Simulation summary

ScNi3Al4 (space group Im-3m) by WC → density of electronic states g(E) within roughly 0.4 eV on either side of the Fermi level 0.816 states/eV per atom
KTlS2 (space group P-6m2) by HSE06 → V/N 31.0 A^3/atom
Si2GeO6 (space group Cc) by r2SCAN+D3(BJ)-ATM (remark: doubtful: it includes the strain energy of another functional's geometry) → mixing energy relative to SiO2 and GeO2 in the C2/c structure 9.319 meV atom⁻¹
In5N2PAs2 (space group R3m), biaxial ε∥ = +0.8%, (0001) plane by r²SCAN (remark: without LO-TO splitting) → top zone-centre optical mode 526 cm^-1
CsAgHfF6 (space group P312) by HSE06 → bulk modulus B 18 GPa
CdZnSc4O8 (space group F-43m) by LDA → directionally averaged hole effective mass (harmonic mean) 0.914 m0
Co3ZnAl2 (space group P4/mmm) by HSE06 → formation energy -0.22 eV per atom
CdPtSn2O6 (space group Cmmm), -1.5% axial strain in the [001] direction by PBEsol → V/N 12.5 A^3/atom
K4Br2IClF4 (space group Amm2) by PBEsol → S-wave velocity of the polycrystalline material 1.370 km s⁻¹, ΘD (elastic) 159.4 K
HfPt2Ga (space group P63/mmc) by r²SCAN → ρ 15.59 g/cm^3, mean NN distance 2.644 angstrom, a 4.271 angstrom, length of lattice vector c 8.606 angstrom, average distance from the Hf site to its 8 nearest neighbors 2.851 angstrom
Hf3SnC (space group Pm-3m) by PBEsol → direction-averaged Drude plasma frequency 3.574 eV, bulk resistivity × MFP, directional mean 13.92 10⁻¹⁶ Ω m², Poisson's ratio νH in the Hill approximation 0.415, polycrystalline P-wave velocity 3.910 km s⁻¹, S-wave velocity of the polycrystalline material 1.488 km s⁻¹, ΘD (elastic) 192.2 K
NbHf5C6 (space group P-3m1) by PBEsol+DMFT → max. long-lived d moment (PM state) 0.053 Bohr magnetons, highest instantaneous on-site magnetic moment of the d electrons 1.646 Bohr magnetons, m*/m_band 1.023
K5InO2S (space group P4/mmm) by PBEsol → V/N 28.4 A^3/atom
Ga4P3As (space group R3m) by PBEsol → V/N 20.7 A^3/atom
In2Ga2Se3Te (space group Cm) by r2SCAN+rVV10 → effective mass of electrons 0.12 m0
HfTaWMo (space group Cmm2), on the lattice of TiTaWMo by HSE06 → calculated E_gap 0.00 eV